Computed values

| Compound | Space group | Case | Functional | Remark | log₁₀(N_vac/N_host) for a trapped I fraction of 0.5 at T = 100 °C | log₁₀(N_vac/N_host) for a trapped I fraction of 0.5 at T = 400 °C | log₁₀(N_vac/N_host) for a trapped I fraction of 0.5 at T = 800 °C |
|---|---|---|---|---|---|---|---|
| AlNi3 | Pm-3m | iodine trapped by the nickel vacancy | RPBE on rescaled r2SCAN geometries | not checked against measurements; run without spin, though r2SCAN would give the crystal moments; the lowest interstitial has a host atom off its site, which may take a high barrier to reach; in the undisturbed crystal it would dissolve less, bind to vacancies much more strongly and perhaps move faster; the small cell strains the interstitial, raising its energy | -60.2 | -33.0 | -20.4 |